DFT (PBE) run on tetrataenite (NiFe), (110) slab, 3.6 Å thick layer finished: average distance from each atom to its closest neighbor = 2.431 Å, z_max − z_min of the slab's atomic positions = 1.718 Å, minimum nearest-neighbour distance = 2.413 Å